According to GFN1-xTB (tight binding), 4H-Si has a compression modulus of 83 GPa. In experiments on Si (cubic diamond, Fd-3m), the bulk modulus is 98 GPa (298 K).
According to LDA+U, CuCrO2 (#12) (+1.6% [001] uniaxial strain) has a magnetization M of 0.00 μ_B/atom.
According to revTPSS, HfTa2C3 (#164) has a D(E) averaged from about 0.2 eV below to about 0.2 eV above EF of 0.263 states/eV per atom.
According to rSCAN, ScNbC2 (#166) (-3% (11-20) biaxial strain) has a D(E) averaged from about 0.2 eV below to about 0.2 eV above EF of 0.139 states/eV per atom.